Simulation summary

4H-Ge, neutral single vacancy (site 1 of 2), 32-atom supercell, referenced to the pure elements by PET-MAD-S 1.6 (machine-learned potential) → defect formation energy 2.48 eV
triclinic ordered Al0.25Ga0.75P0.25As0.5Sb0.25 (P1, No. 1), neutral P monovacancy, 32-atom supercell, referenced to the pure elements by r²SCAN+D3(BJ)-ATM (remark: doubtful: it includes the strain energy of another functional's geometry) → defect formation energy 3.82 eV